DFT results

r²SCAN run on C15 LaPt2 (Fd-3m) finished: density of states within about 0.2 eV of the Fermi level = 0.367 states/eV per atom, shear modulus (Hill average) = 64.49 GPa, Young's modulus (Hill average) = 170.1 GPa, elastic constant C11 = 223.8 GPa, elastic constant C12 = 122.8 GPa, elastic constant C44 = 75.96 GPa
PBE run on W2IrCu (Pmm2), constrained to the W2IrPt lattice finished: density of states within about 0.2 eV of the Fermi level = 0.666 states/eV per atom, mean Fermi velocity = 3.892 10⁵ m/s
WC run on rock-salt zirconium nitride finished: density of states within about 0.2 eV of the Fermi level = 0.327 states/eV per atom, mean Fermi velocity = 10.35 10⁵ m/s
LDA run on LiRhGa2 (Fm-3m) finished: density of states within about 0.2 eV of the Fermi level = 0.367 states/eV per atom, mean Fermi velocity = 8.468 10⁵ m/s
PBE run on TiTaW2 (P4mm) finished: density of states within about 0.2 eV of the Fermi level = 1.130 states/eV per atom, mean Fermi velocity = 4.390 10⁵ m/s
PBEsol run on Ti2VCN2 (I4/mmm) finished: density of states within about 0.2 eV of the Fermi level = 0.398 states/eV per atom, shear modulus (Hill average) = 206.8 GPa, Young's modulus (Hill average) = 505.6 GPa, elastic constant C11 = 598.2 GPa, elastic constant C12 = 226.6 GPa, elastic constant C13 = 124.5 GPa
RPBE run on B1 lutetium nitride finished: density of states within about 0.2 eV of the Fermi level = 0.028 states/eV per atom
GFN1-xTB (tight binding) run on Ge2SiC (P-4m2), biaxially strained by +3% in the (001) plane, cell otherwise fixed finished: density of states within about 0.2 eV of the Fermi level = 0.085 states/eV per atom, energy relative to the unstrained cell = 20.86 meV/atom, mean in-plane stress, positive in tension = 5.949 GPa
r²SCAN run on Zr2CN (P-6m2) finished: density of states within about 0.2 eV of the Fermi level = 0.223 states/eV per atom
PBEsol run on fluorite-type platinum dialuminide (Fm-3m), constrained to the PtGa2 lattice finished: density of states within about 0.2 eV of the Fermi level = 0.394 states/eV per atom, mean Fermi velocity = 9.949 10⁵ m/s, Drude plasma energy (mean over directions) = 7.920 eV, resistivity times mean free path, ρλ (mean over directions) = 8.292 10⁻¹⁶ Ω m²
r2SCAN+SOC run on ZrC2 (P6/mmm), constrained to the ZrB2 lattice finished: density of states within about 0.2 eV of the Fermi level = 0.308 states/eV per atom, mean Fermi velocity = 8.285 10⁵ m/s
r²SCAN run on PtAlCu2 (I-4m2) finished: density of states within about 0.2 eV of the Fermi level = 0.320 states/eV per atom, mean Fermi velocity = 8.319 10⁵ m/s, shear modulus (Hill average) = 55.61 GPa, Young's modulus (Hill average) = 151.5 GPa, elastic constant C11 = 224.9 GPa, elastic constant C12 = 150.1 GPa
PBEsol run on phi-AgIn2 (I4/mcm) finished: density of states within about 0.2 eV of the Fermi level = 0.390 states/eV per atom, Drude plasma energy (mean over directions) = 8.141 eV, Drude plasma energy (in the basal plane) = 8.335 eV, Drude plasma energy (along c) = 7.739 eV, resistivity times mean free path, ρλ (mean over directions) = 9.365 10⁻¹⁶ Ω m², resistivity times mean free path, ρλ (in the basal plane) = 9.004 10⁻¹⁶ Ω m²
TPSS run on breithauptite (NiSb) (P63/mmc) finished: density of states within about 0.2 eV of the Fermi level = 0.498 states/eV per atom, mean Fermi velocity = 6.292 10⁵ m/s
PBEsol run on B2 TiRu (Pm-3m), at 4.5 GPa finished: density of states within about 0.2 eV of the Fermi level = 0.252 states/eV per atom, mean Fermi velocity = 7.502 10⁵ m/s, Drude plasma energy (mean over directions) = 5.120 eV, resistivity times mean free path, ρλ (mean over directions) = 13.93 10⁻¹⁶ Ω m²
r2SCAN+SOC run on B19 TiPt (Pmma) finished: density of states within about 0.2 eV of the Fermi level = 0.816 states/eV per atom, mean Fermi velocity = 3.658 10⁵ m/s, Drude plasma energy (mean over directions) = 4.682 eV, resistivity times mean free path, ρλ (mean over directions) = 9.633 10⁻¹⁶ Ω m²